First-principles data

| compound | symmetry | case | method | remark | isotropic ¹⁷⁷Hf hyperfine coupling a [MHz] | axial ¹⁷⁷Hf hyperfine coupling b (A∥ = a + 2b) [MHz] |
|---|---|---|---|---|---|---|
| polar orthorhombic HfO<sub>2</sub> | Pca2<sub>1</sub>, #29 | titanium-on-hafnium substitution adjacent to interstitial oxygen, charge +1, spin 1/2, about C1 symmetry, nucleus: Hf with 7 O at 2.03 to 2.25 Å, 4.61 Å from the atom with the most spin | HSE | this charge is never the stable one; the electron may be partly the host's own; the isotropic part lacks core polarization | 3.31 | 0.52 |